First-principles data

aluminum in Fm-3m, interstitial H paired with Ru substituting for Al, 108-site supercell, 3.34 Å apart, sharing 3 host neighbours, H beside 6 Al | r2SCAN (remark: not checked against measurements) | binding energy (positive if they attract) -0.051 eV
cluster of 6 Ni atoms on adsorbate-free tetragonal W2N(001) isostructural with β-Mo2N, lowest form found, unreacted with the surface | RPBE (remark: the same calculation in r2SCAN+rVV10 missed its lab check; rests on an intact structure that is metastable against reacting with the surface; the surface is metastable, as it has a lower form; the flat form isn't level) | binding energy per atom against isolated adatoms (positive if bound) 0.06 eV | energy to detach one atom as an isolated adatom -0.12 eV | energy per atom relative to the bulk metal 0.17 eV | binding energy per atom against free atoms (positive if bound) 3.97 eV | energy to split into adsorbed clusters of 4 and 2 atoms 0.98 eV | energy to split into adsorbed clusters of 3 and 3 atoms 0.39 eV